According to r²SCAN, Si1 Ta4 (P4/mbm) has a V/N of 17.0 Å³/atom.

At the r²SCAN+U+rVV10 level, Co1 In1 O5 Te1 (Pc) (remark: the magnetic order is undecided) shows a maximum magnetic moment on an individual atom of 2.57 Bohr magnetons, a μ_0M of 0.00 T and an energetic preference for ferromagnetism over the lowest-lying alternative ordering of -2 meV per magnetic atom.

At the r²SCAN+U level, Cr3 Ni1 O6 (R3) shows a magnetization M of 0.00 μB per atom.

At the r²SCAN+U level, Mn5 O8 Zn3 (I-43m) shows a formation energy of -1.85 eV/atom.

According to r²SCAN, Mg3 N12 W7 (P-31m) has a magnetization M of 0.00 μB per atom.

At the r²SCAN+rVV10 level, AuGeNbO5 (P21/c) shows a V/N of 13.2 Å³/atom.

According to r²SCAN, Mn17Co10SnSi8 (I4/mmm) has a V/N of 11.5 Å³/atom.

At the r²SCAN level, N4 Si1 Ti2 (P21/c) shows a formation energy of -1.50 eV/atom.